Computed values

HSE06 ΔSCF on r2SCAN+rVV10 geometries predicts that a surface O atom (bonded to H and Si, and to Al of the adsorbate; donating an H bond to O; level with the adsorbate-free surface's top heavy atom) beside intact adsorbed AlF3 on α-cristobalite SiO2(101) with 4.9 single silanols per nm² (coverage 0.61 per nm²) (remark: its lab check passed, but had no case like this) has a core-level O 1s binding energy (from the vacuum level of the adsorbate-free surface, calibrated to one measured line) of 540.46 eV and a core-level O 1s binding-energy shift (relative to the substrate's own line) of 2.51 eV.